| compound | space group | case | lab value | method | computed band gap [eV] |
|---|---|---|---|---|---|
| SnSi₁₁ | P-4m2, No. 115 | biaxial ε∥ = +3%, (001) plane | - | r2SCAN | 0.21 |
| Mn₄Bi₃As | P-6m2, No. 187 | - | - | vdW-DF-cx | 0.00 |
| Ga₇AlP₈ | P3m1, No. 156 | - | - | HSE06@PBE | 2.14 |
| ZrSnS₄ | - | two-dimensional structure | - | PBE | 0.19 |
| W₂Se₃S | Cm, No. 8 | - | - | HSE06@PBE | 1.44 |
| HfWC₂ | R-3m, No. 166 | biaxial ε∥ = -1.2%, (11-20) plane | - | r2SCAN | 0.00 |
| Hg₂SeTe | Amm2, No. 38 | lattice fixed to that of Cd₂SeTe | - | PBEsol | 0.00 |
| Ti3N2O3 | Cmc21 | - | - | PBEsol | 1.77 |
| ScInN₂ | Fd-3m, No. 227 | - | - | PBE | 1.56 |
| zinc rhodium oxide spinel | - | lattice fixed to that of MnRh₂O₄ | unstrained ZnRh2O4 (normal spinel, Fd-3m): band gap 2.1 eV (approximate; ligand-field gap) | LDA | 0.73 |
| Lu₄C₂TeSe | R3m, No. 160 | - | - | HSE06 | 0.49 |
| Sr₃NAs | Pnma, No. 62 | - | - | PBEsol | 0.68 |